atomic O adsorbed on Rh(211) precovered with 3.7 CHC per nm², 1.07 nm² cell; r2SCAN+rVV10//rev-vdW-DF2 (remark: the same calculation in rev-vdW-DF2 missed its lab check on clean surfaces; the slab's lower magnetic state isn't used); formation energy (against H2O(g) and H2(g)) 0.45 eV; change in adsorption energy from the clean surface (positive if weaker) 0.35 eV